{"compound": "α-cristobalite SiO2(101) surface with 4.9 single silanol groups per nm²", "system": "band of the O-H stretch of weakly hydrogen-bonded OH bonded to Si (one mode per cell) at the reacting site after the step O-H* + Mo(NMe2)4 → O-Mo(NMe2)3* + HNMe2, 1.6 nm² cell", "method": "r²SCAN+rVV10", "remark": "such values missed their lab check in r2SCAN+rVV10; the product may have lower forms", "harmonic wavenumber [cm-1]": 3717, "harmonic wavenumber with D in place of H [cm-1]": 2708}
{"compound": "hafnia (HfO2)", "space_group": "Pca21, no. 29", "system": "hydrogen–hydrogen complex (H(i)–H(i)), charge -2, C1 symmetry, local vibrational mode: the 4th highest of 6", "method": "r2SCAN", "harmonic wavenumber [cm-1]": 1310, "harmonic wavenumber (D in place of H at both of the defect's H) [cm-1]": 949}
{"compound": "a-InGaZnO4 with 6.9 surface OH sites per nm²", "system": "band of the Ga-O stretch of OH bonded to Ga (one mode per cell) at the reacting site before the step O-Si(SiCl3)Cl2* + H2O → O-Si(SiCl3)Cl(OH)* + HCl (earlier: Si2Cl6 binds at O-H and loses Cl as HCl; SiCl3 = trichlorosilyl), 1.2 nm² cell", "method": "r²SCAN+rVV10", "remark": "such values missed their lab check in r2SCAN+rVV10; one small patch, and a learned potential made the glass", "harmonic wavenumber [cm-1]": 632, "harmonic wavenumber with D in place of H [cm-1]": 599}
{"compound": "pristine Si(001)(2×1)", "system": "band of the symmetric Ge-H stretch of GeH2 bonded to two Ge (one mode per cell) at the reacting site after the step Ge2H6(g) → Ge2H5* + H* (at neighbouring atoms of two dimers in one row (bare Si and bare Ge)), 2.4 nm² cell", "method": "PBEsol", "remark": "the product may have lower forms", "harmonic wavenumber [cm-1]": 2061}